Compound; Symmetry; Theory; Result
PdSiSe3; C2/m; r2SCAN with spin–orbit coupling; "spin-splitting energy ΔE (VB) 0.00 meV; coefficient α of the SOC-induced valence-band spin splitting 0.00 eV Å; spin-orbit-induced spin splitting in the conduction band 0.00 meV; linear spin-splitting coefficient of the conduction band 0.00 eV Å"
PdNiTe₄; No. 10; r2SCAN+rVV10; "colour parameter L* 88; CIELAB a* -1; colour coordinate b* 4; CIELAB chroma C* 5"
Na₄V₂P₃O₁₂; No. 9; r2SCAN+U; Fermi-level density of states 0.27 per eV per atom
AlPtY; No. 62; DFT-r2SCAN; "shortest Pt–Al bond length 2.59 Å; shortest Y–Pt bond length 2.86 Å"
Ni₃Dy₂B₆; No. 65; DFT-r2SCAN; "real dielectric function ε_1(633 nm) -5.2; imaginary part of the dielectric function at 633 nm 18"
double perovskite IrMgEu₂O₆; -; DFT-r2SCAN; "abs(m_spin) on Eu (SOC) 6.16 μB; abs(m_spin) on Ir (SOC) 0.59 μB; spin contribution to the total magnetic moment with SOC 11.15 μB per formula unit"
BiIn₃Se; No. 11; r2SCAN+rVV10; "imaginary part of the interband dielectric function at 3 eV 20; imaginary part of the interband dielectric function at 5 eV 5.7"
X2-Lu₂SiO₅; -; DFT-r2SCAN; "elastic constant C44 66.6 GPa; elastic constant C55 86.2 GPa; elastic constant C66 56.3 GPa; elastic constant C15 -14.5 GPa; elastic constant C25 -2.2 GPa; elastic constant C35 23.7 GPa"